PBEsol predicts that L12 TiNi₃ has a formation energy of -0.50 eV/atom. In experiments on TiNi3 (hexagonal, P63/mmc), the formation enthalpy is -33.5 kcal/mol (298 K).